Within PET-OMat-S (machine-learned potential), RbKS3 (rubidium potassium sulfide) in Cmc2_1 (+1.5% uniaxial strain parallel to [001]) is found to have a strain energy of 0.271 meV atom⁻¹ and a uniaxial stress (tension positive) of 0.183 GPa.
Within DFT-LDA, WZ indium(III) arsenide ((11-20) biaxial strain, ε = +2.4%) is found to have a strain energy of 10.47 meV atom⁻¹ and a mean in-plane normal stress in the tension-positive convention of 2.571 GPa.
Within PET-MAD-S 1.6 (machine-learned potential), HfNbCN in R3m (+4.5% biaxial strain in the (0001) plane, other dimensions held) is found to have a strain energy of 74.61 meV atom⁻¹ and a mean in-plane normal stress in the tension-positive convention of 21.31 GPa.
Within DFT (PBEsol), TlInS2-II in R-3m (+2.25% shear strain between [0001] and [11-20]) is found to have a strain energy of 0.947 meV atom⁻¹ and a shear stress τ of 0.617 GPa.